Formula	System	Method	Remark	Share of the assigned vibration in the band [%]
OH-terminated α-cristobalite SiO₂(101) with 4.9 single Si-OH groups per nm²	band of the bend of CH bonded to two C and Ru (the 7th highest in wavenumber of 8 such; one mode per cell) at the reacting site after the step Ru(chd)(CO)3 → Ru(chd)(CO)2* + CO (chd = 1,3-cyclohexadiene), cell area 1.6 nm²	r²SCAN+rVV10	the product may have lower forms	61